First-principles data

Calculations on aktashite (Cu6Hg3As4S12) with HSE06 hybrid DFT yield a net spin moment of 0.00 Bohr magnetons per atom.
Calculations on As1 Cl1 Li6 O5 in F-43m with diffusion Monte Carlo on cohesion (with LDA's fixed nodes, against r²SCAN) yield a DMC correction to the cohesive energy of 0.07 eV/atom.
Calculations on CaSn3Te4 in P4/mmm with r²SCAN+rVV10 yield a net spin moment of 0.00 Bohr magnetons per atom.
Calculations on Ca2 Ir1 N2 in I4/mmm with r2SCAN meta-GGA yield a site magnetic moment (max.) of 0.19 μ_B, a saturation magnetisation μ_0M_s of 0.00 T, a modulus of the electron spin polarization P(E_F) of 0.00 % and an energy advantage of parallel spin alignment over the best alternative arrangement of -6 meV per magnetic atom.
Calculations on Nb3Mn7FeIn in P3m1 with r2SCAN meta-GGA yield a shear modulus of 85 GPa and a modulus of elasticity of 198 GPa.
With AFQMC on the volume (with the RPA's size correction and r²SCAN's curve), we obtain for Al1 Cu1 Te4 Zn2 in I-42m a B_AFQMC of 47.8 GPa and an equilibrium volume V_0 from auxiliary-field QMC of 27.85 Å^3/atom.
With r2SCAN meta-GGA, we obtain for the (20-21) surface of Sc3 Sn1 in P6_3/mmc a specific surface energy of 1.16 J/m2.
With r2SCAN meta-GGA, we obtain for the (100) surface of NbVO5 in Pnma a specific surface energy of 0.47 J/m2.
With r2SCAN meta-GGA, we obtain for Ba1 Hg2 Mg5 in Immm an atomic volume of 26.3 Å^3/atom.
With AFQMC on the volume (with the RPA's size correction), we obtain for AlGeO3 in P-31m a B_AFQMC of 154.8 GPa, an equilibrium volume V_0 from auxiliary-field QMC of 11.67 Å^3/atom and an auxiliary-field quantum Monte Carlo correction to the volume of 0.2 %.
Calculations on the (0001) surface of gamma-Pb3V2O8 with r²SCAN+rVV10 yield an ionisation energy of 5.59 eV.
Calculations on Na1 O3 P1 in P-1 with r2SCAN meta-GGA yield a bulk modulus of 49 GPa.
With r²SCAN+rVV10, we obtain for MgB3O3(OH)5·5H2O in P-1 a calculated band gap of 5.73 eV.
With a photovoltaic cell's simulation (drift-diffusion, with HSE06's gap and AMSET on r²SCAN's bands), we obtain for CuCd2GaTe4 in I-4 (light: lamp, lifetime: 1, gap: HSE06, bands: semilocal) a photovoltaic efficiency η under lamplight of 7.72 %, an open-circuit photovoltage under lamp light of 0.29 V, a short-circuit photocurrent normalised to incident optical power from the lamp of 451 mA/W and a J–V curve fill factor under lamp irradiation of 59 %.
Calculations on HfW7 in Im-3m with r2SCAN meta-GGA yield an enthalpy of formation of 0.02 eV/atom.
With r²SCAN+rVV10, we obtain for Mo2 S3 Se1 in P3m1 a density of 5.44 g/cm^3, a formation energy with respect to competing phases of 7 meV/atom and a crystal binding energy relative to isolated atoms of 4.91 eV/atom.
Calculations on Po1 Sr1 in Fm-3m with r2SCAN meta-GGA yield an enthalpy of formation of -1.77 eV/atom.
Calculations on LuMo6S8 in R-3 with PBEsol+DMFT at 600 K with a fixed double counting, paramagnetic yield an E_g (DMFT, paramagnetic) of 0.0 eV, a DMFT mass renormalization of 1.10, a linear specific-heat coefficient γ (DMFT, per f.u.) of 14.8 mJ/(mol K²), a maximum DMFT instantaneous local moment √⟨m_z²⟩ of 1.70 μ_B and a largest screened local moment along one axis from paramagnetic DMFT of 0.10 μ_B. In the lab, LuMo6S8 (R-3) shows a band gap of 0 eV (PbMo6S8 type, a metal, no gap).
Calculations on Ca1 Ge2 Pt4 in P4_2/mnm with r2SCAN meta-GGA yield a bulk modulus of 167 GPa.
Calculations on painite (CaAl9ZrO15(BO3)) with diffusion Monte Carlo on cohesion (with LDA's fixed nodes) yield a DMC cohesive energy of 6.57 eV/atom.
With r²SCAN+U, we obtain for Cu1 O8 W2 Zn1 in P1 a site magnetic moment (max.) of 0.74 μ_B, a saturation magnetisation μ_0M_s of 0.00 T and an energy advantage of parallel spin alignment over the best alternative arrangement of -2 meV per magnetic atom.
With r2SCAN meta-GGA, we obtain for Co1 Ge2 Zr1 in P4/nmm an enthalpy of formation of -0.50 eV/atom.
With r²SCAN+rVV10, we obtain for KNa2YBr6 in R3 a net spin moment of 0.00 Bohr magnetons per atom.
Calculations on Ge1 Te3 in Pmm2 with rev-vdW-DF2 yield a density of 6.20 g/cm^3, a formation energy with respect to competing phases of 58 meV/atom and a total DOS at the Fermi energy of 0.36 per eV per atom.